Compound, Case, Functional, Remark, Result
gas-phase reaction Rh(EtCp)(cod) → RhH(cod) + cyclo[C(CHCH3)CHCHCHCH], "cod: 1,5-cyclooctadiene", RPBE//PBE0-D3(BJ), not checked against measurements, reaction enthalpy at 298 K 222.6 kJ/mol
monoclinic gallium oxide, "point defect Hᵢ, chemical potentials referenced to the elemental phases", rev-vdW-DF2 with HSE06 band edges, a lower state may be missing; not checked against measurements, formation energy with Fermi level in mid gap -0.81 eV; most stable charge with Fermi level in mid gap 1 e